First-principles data

Si-H scission by HF₂⁻ (aq., Si(OSiH₃)₃-H cluster for native Si oxide), 3 additional explicit H₂O, etchant at 1 mol L⁻¹, associative reaction path / ωB97M-V/C-PCM//B3LYP-D4 (remark: this method missed its lab check; in ωB97M-V/SMD it lies below a neighboring minimum, so is no barrier from that side) / Gibbs energy of the second transition state relative to the separated reactants (Si-O breaks, 25 °C): 64.7 kJ/mol
ring opening of Si(OH)₂O(SiH₂O)₂ (a cluster model for strained SiO₂) by HF in water at the Si–O bond of Si(OH)₂-O, 3 additional explicit H₂O, etchant at 1 mol L⁻¹, associative reaction path / LC-ωPBE-D3(BJ)/SMD//B3LYP-D4 (remark: this method missed its lab check; in ωB97M-V/SMD it lies below a neighboring minimum, so is no barrier from that side) / Gibbs energy of the second transition state relative to the separated reactants (Si-O breaks and H transfer, 25 °C): 45.7 kJ/mol
the aqueous cleavage of the Si-N bond of Si(OH)3-NHSiH3 (a cluster model of silicon nitride) by water (helped by H2PO4⁻), 3 further explicit waters, etchant at 1 mol/L, associative path / LC-ωPBE-D3(BJ)/SMD//B3LYP-D4 (remark: this method missed its lab check; in ωB97M-V/SMD it lies below a neighboring minimum, so is no barrier from that side) / Gibbs energy of the second transition state relative to the separated reactants (H transfer, 25 °C): 27.9 kJ/mol
rupture of the Si–N linkage upon HF₂⁻ attack on Si(NH₂)₂F–NHSiH₃ (a molecular model of silicon nitride) in aqueous media, 1 further explicit water, etchant at 1 mol/L, associative path / PBE0-D3(BJ)/SMD//B3LYP-D4 (remark: this method missed its lab check; in ωB97M-V/SMD it lies below a neighboring minimum, so is no barrier from that side; with so few waters the separated reactants lie too high, so the etchant seems too reactive) / Gibbs energy of the second transition state relative to the separated reactants (2 H transfers, 25 °C): 14.0 kJ/mol / Gibbs energy of the fourth transition state relative to the separated reactants (H transfer, 25 °C): 25.1 kJ/mol / Gibbs energy of the sixth transition state relative to the separated reactants (Si-N breaks, 25 °C): 39.2 kJ/mol
the aqueous cleavage of the Si-N bond of SiF-NH at a corner of the cage Si4(NH)6, whose other corners bear H (a cluster model of silicon nitride) by HF, 3 further explicit waters, etchant at 1 mol/L, associative path / LC-ωPBE-D3(BJ)/SMD//B3LYP-D4 (remark: this method missed its lab check; in ωB97M-V/SMD it lies below a neighboring minimum, so is no barrier from that side) / Gibbs energy of the second transition state relative to the separated reactants (Si-N breaks, 25 °C): -51.7 kJ/mol
aqueous Si-O scission with HF₂⁻ as the etching species (Si(OH)₂F-OSi(OH)₃ cluster for SiO₂), 3 additional explicit H₂O, etchant at 1 mol L⁻¹, associative reaction path / LC-ωPBE-D3(BJ)/SMD//B3LYP-D4 (remark: this method missed its lab check; in ωB97M-V/SMD it lies below a neighboring minimum, so is no barrier from that side) / Gibbs energy of the second transition state relative to the separated reactants (H transfer, 25 °C): 23.5 kJ/mol
the aqueous cleavage of the Si-Si bond of SiH(OH)-SiH2 in the ring SiH(OH)(SiH2)3 (a cluster model of amorphous silicon) by F⁻, 3 further explicit waters, etchant at 1 mol/L, associative path / LC-ωPBE-D3(BJ)/SMD//B3LYP-D4 (remark: this method missed its lab check; in ωB97M-V/SMD it lies below a neighboring minimum, so is no barrier from that side) / Gibbs energy of the second transition state relative to the separated reactants (Si-Si breaks, 25 °C): 34.8 kJ/mol
NH₃-aided reaction of SiF₃-NHSiH₃ (SiN cluster model) with liquid water to break the Si-N bond, 3 additional explicit H₂O, etchant at 1 mol L⁻¹, associative reaction path / PBE0-D3(BJ)/SMD//B3LYP-D4 (remark: this method missed its lab check; in ωB97M-V/SMD it lies below a neighboring minimum, so is no barrier from that side) / Gibbs energy of the second transition state relative to the separated reactants (2 H transfers, 25 °C): -0.8 kJ/mol / Gibbs energy of the fourth transition state relative to the separated reactants (H transfer, 25 °C): -18.8 kJ/mol / Gibbs energy of the fifth transition state relative to the separated reactants (Si-N breaks, 25 °C): -11.4 kJ/mol
Zr-N scission by HCl at an oxidized Zr nitride surface (aqueous, cluster model Zr(OH)₃-NHZr(OH)₃), via initial addition of the incoming ligand to the metal, 1 M etchant as a preformed complex, 3 added explicit waters / ωB97M-V/SMD//B3LYP-D4 (remark: this method missed its lab check; no saddle was found, so a constrained structure stands in for it; includes the metal's uptake of water; the metal may hold too few waters; forms with a further bridge, which can be much lower, were left out) / Gibbs energy of the second transition state relative to the separated reactants (Zr-N breaks, 25 °C): -123.6 kJ/mol
the aqueous cleavage of the Ge-O bond of GeH(GeH3)2-OH (a cluster model of germanium) by HF, 3 further explicit waters, etchant at 1 mol/L, associative path / ωB97M-V/SMD//B3LYP-D4 (remark: this method missed its lab check; no saddle was found, so a constrained structure stands in for it; in ωB97M-V/SMD it lies below a neighboring minimum, so is no barrier from that side) / Gibbs energy of the second transition state relative to the separated reactants (Ge-O breaks, 25 °C): 9.3 kJ/mol
aqueous cleavage of the P-O bond of [PH(O)2-OPH(O)2]²⁻ by water, associative pathway in pure water, 3 extra explicit H2O / LC-ωPBE-D3(BJ)/SMD//B3LYP-D4 (remark: this method missed its lab check; in ωB97M-V/SMD it lies below a neighboring minimum, so is no barrier from that side; continuum solvation is poor at so high a charge) / Gibbs energy of the second transition state relative to the separated reactants (P-O breaks, 25 °C): 96.4 kJ/mol
rupture of the Si–Cl bond of the post-halogen-etch silicon model cluster Si(SiH₃)₃–Cl by H₃PO₄(aq), 3 additional explicit H₂O, etchant at 1 mol L⁻¹, associative reaction path / LC-ωPBE-D3(BJ)/SMD//B3LYP-D4 (remark: this method missed its lab check; no saddle was found, so a constrained structure stands in for it) / Gibbs energy of the second transition state relative to the separated reactants (Si-Cl breaks, 25 °C): 73.4 kJ/mol
aqueous Si-N scission with HF₂⁻ as the etching species (Si(CH₃)₂(NH₂)-NHSiH₃ cluster for SiCN), 3 additional explicit H₂O, etchant at 1 mol L⁻¹, associative reaction path / ωB97M-V/C-PCM//B3LYP-D4 (remark: this method missed its lab check; in ωB97M-V/SMD it lies below a neighboring minimum, so is no barrier from that side) / Gibbs energy of the second transition state relative to the separated reactants (2 H transfers, 25 °C): 73.1 kJ/mol / Gibbs energy of the third transition state relative to the separated reactants (Si-N breaks and H transfer, 25 °C): 68.8 kJ/mol
oxidation of the Si–H bond in the SiGe cluster model Si(GeH₃)₂(OH)–H by HO₂⁻ in water, 3 additional explicit water molecules, 1 M etchant, stepwise oxidation / ωB97M-V/SMD//B3LYP-D4 (remark: this method missed its lab check; probably too high, as this functional overestimates saddles with a long O-O bond) / Gibbs energy of the second transition state relative to the separated reactants (H-O forms, Si-H breaks, O-O breaks and H transfer, 25 °C): 55.6 kJ/mol
NH₃-mediated hydrolytic cleavage of the Si–Si bond of the silicon model cluster Si(SiH₃)₂(OH)-SiH₃ in water, 3 additional explicit H₂O, etchant at 1 mol L⁻¹, associative reaction path / r2SCAN-D4/SMD//B3LYP-D4 (remark: this method missed its lab check; no saddle was found, so a constrained structure stands in for it) / Gibbs energy of the second transition state relative to the separated reactants (Si-Si breaks, 25 °C): 80.4 kJ/mol
the aqueous cleavage of the Si-N bond of SiF3-N(SiH3)2 (a cluster model of silicon nitride) by water (helped by NH3), 3 further explicit waters, etchant at 1 mol/L, associative path / ωB97M-V/C-PCM//B3LYP-D4 (remark: this method missed its lab check; in ωB97M-V/SMD it lies below a neighboring minimum, so is no barrier from that side) / Gibbs energy of the second transition state relative to the separated reactants (2 H transfers, 25 °C): 7.3 kJ/mol
acid hydrolysis of the Si–N bond in the silicon nitride cluster model Si(NH₂)F₂-N(SiH₃)₂ by H₃O⁺ in aqueous solution, 3 additional explicit H₂O, etchant at 1 mol L⁻¹, associative reaction path / ωB97M-V/C-PCM//B3LYP-D4 (remark: this method missed its lab check; in ωB97M-V/SMD it lies below a neighboring minimum, so is no barrier from that side) / Gibbs energy of the second transition state relative to the separated reactants (H transfer, 25 °C): -3.8 kJ/mol
the aqueous cleavage of the Si-N bond of Si(NHSiH3)F2-NHSiH3 (a cluster model of silicon nitride) by HF, 3 further explicit waters, etchant at 1 mol/L, associative path / PBE0-D3(BJ)/SMD//B3LYP-D4 (remark: this method missed its lab check; in ωB97M-V/SMD it lies below a neighboring minimum, so is no barrier from that side) / Gibbs energy of the second transition state relative to the separated reactants (H transfer, 25 °C): 10.7 kJ/mol
aqueous cleavage of the Si-O bond of Si(OH)2-O in the ring Si(OH)2O(Si(OH)2O) (a cluster model of strained SiO2) by acid hydrolysis with H3O⁺, 3 additional explicit H₂O, etchant at 1 mol L⁻¹, associative reaction path / PBE0-D3(BJ)/SMD//B3LYP-D4 (remark: this method missed its lab check; the vibrations don't confirm a saddle; probably too high, as the hydronium must stay beside the bond) / Gibbs energy of the second transition state relative to the separated reactants (Si-O breaks and 2 H transfers, 25 °C): 45.3 kJ/mol
aqueous acidic Si–N hydrolysis in a silicon nitride cluster model (ring SiF₂NH(SiH₂NH)₂, site SiF₂-NH, acid H₃O⁺), 3 additional explicit H₂O, etchant at 1 mol L⁻¹, associative reaction path / PBE0-D3(BJ)/SMD//B3LYP-D4 (remark: this method missed its lab check; in ωB97M-V/SMD it lies below a neighboring minimum, so is no barrier from that side) / Gibbs energy of the second transition state relative to the separated reactants (H transfer, 25 °C): 47.7 kJ/mol / Gibbs energy of the fourth transition state relative to the separated reactants (H transfer, 25 °C): 18.8 kJ/mol / Gibbs energy of the sixth transition state relative to the separated reactants (2 H transfers, 25 °C): -1.1 kJ/mol
Si–Si bond-breaking reaction between water and SiH₂(OH)-Si(GeH₃)₃ (a cluster representing SiGe) under aqueous conditions, in neat water with 3 additional explicit waters, direct route without adduct formation / PBE0-D3(BJ)/SMD//B3LYP-D4 (remark: this method missed its lab check; in ωB97M-V/SMD it lies below a neighboring minimum, so is no barrier from that side) / Gibbs energy of the second transition state relative to the separated reactants (H transfer, 25 °C): 53.6 kJ/mol
Ge-S bond oxidation in an aqueous medium with Br₂ as the oxidizing agent (GeS₂ represented by a GeH₂(OH)-SGeH₃ cluster), 3 additional explicit water molecules, 1 M etchant, stepwise oxidation / LC-ωPBE-D3(BJ)/SMD//B3LYP-D4 (remark: this method missed its lab check; the vibrations don't confirm a saddle) / Gibbs energy of the second transition state relative to the separated reactants (Ge-O forms and Ge-S breaks, 25 °C): 38.9 kJ/mol
Si–O bond-breaking reaction of the SiO₂ model cluster SiF₃-OSiH₃ with HF and HCl in water, 3 more waters included explicitly, 1 mol dm⁻³ etchant with its components already associated, proceeds associatively / r2SCAN-D4/SMD//B3LYP-D4 (remark: this method missed its lab check; in ωB97M-V/SMD it lies below a neighboring minimum, so is no barrier from that side) / Gibbs energy of the second transition state relative to the separated reactants (H transfer, 25 °C): 26.1 kJ/mol / Gibbs energy of the third transition state relative to the separated reactants (Si-O forms, 25 °C): 34.5 kJ/mol
aqueous cleavage of the Si-N bond of Si(OH)2-NH in the ring Si(OH)2NH(SiH2NH) (a cluster model of silicon nitride) by water, associative pathway in pure water, 3 extra explicit H2O / ωB97M-V/C-PCM//B3LYP-D4 (remark: this method missed its lab check; in ωB97M-V/SMD it lies below a neighboring minimum, so is no barrier from that side) / Gibbs energy of the second transition state relative to the separated reactants (Si-N breaks and 3 H transfers, 25 °C): 38.8 kJ/mol